Computed values

DFT-r2SCAN predicts that a Sb dopant on a Sn site in tetragonal In2SnS [I-42d] (1 in 8) has a substitutional energy of 0.08 eV.

SevenNet-0 (machine-learned potential) gives a Cl dopant on an O site (5-fold site) in trigonal Rb2Sb2Al2O7 [P-3m1] (1 in 14) a substitutional energy of 2.02 eV.

PET-MAD-S 1.6+D3(BJ) (machine-learned potential) gives Cd substituting for Li (site 1 of 2) in Li2ZnGeSe4 [Pc] (1 in 8) a substitutional energy of 1.42 eV.

DFT-r2SCAN predicts that a S dopant on an As site (next to 3 Au and 6 Ca) in trigonal CaAuAs [P31m] (1 in 9) has a substitutional energy of -0.65 eV.

r²SCAN+rVV10 gives a S dopant on an O site (next to 3 Ni) in rhombohedral Ni3ZnO7 [R-3] (1 in 28) a substitutional energy of 1.32 eV.

vdW-DF-cx predicts that an Al dopant on a Ga site in tetragonal MgGa2SnAs4 [I-42m] (1 in 8) (remark: doubtful: it includes the strain energy of another functional's geometry) has a substitutional energy of -0.34 eV.

DFT-r2SCAN predicts that Ga substituting for B in Sr2Pt6BSb [R-3m] (1 in 4) (remark: doubtful) has a substitutional energy of 1.01 eV.

PET-OMat-S (machine-learned potential) predicts that a Ge dopant on an Au site in A15 Nb3Au (1 in 8) has a substitutional energy of -0.74 eV.